First-principles data

Within PBEsol, GeMg$_2$O$_8$Si$_2$ in C2 is found to have a static relative permittivity of 9.8.
Within LDA, CuF$_6$Mn in R-3 (remark: not the ground state; doubtful: the cell isn't fully relaxed) is found to have an atomic volume of 10.2 Å³/atom.
In$_2$NOSc$_4$Zr$_2$ in I4/mmm was studied in optB86b-vdW, where its atomic volume equals 17.6 Å³/atom.
LaCoIn5 in P4/mmm was studied in SCAN+rVV10, where its atomic volume equals 22.9 Å³/atom.